Compound, System, Method, TiO center-of-mass kinetic energy along the surface normal at 12.66 fs [eV], TiO center-of-mass kinetic energy along the surface normal at 23.31 fs [eV], TiO center-of-mass kinetic energy along the surface normal at 39 fs [eV], TiO center-of-mass kinetic energy along the surface normal at 58.65 fs [eV], TiO center-of-mass kinetic energy along the surface normal at 86.72 fs [eV], TiO center-of-mass kinetic energy along the surface normal at 123.21 fs [eV]
"initially bare TiN(100), then modified (N replaced by 2 O: 1.4 per nm²)", "recoil ejection of TiO from the surface, kick along the outward normal to the group TiO as a whole, which has 4 Ti-N and 1 Ti-O bonds to the surface and whose Ti lies 1.65 Å below the highest atom, 0.71 nm² cell at 0 K, one trajectory after a recoil of 7.51 eV", r2SCAN molecular dynamics, 6.36, 4.69, 2.75, 1.49, 0.82, 0.46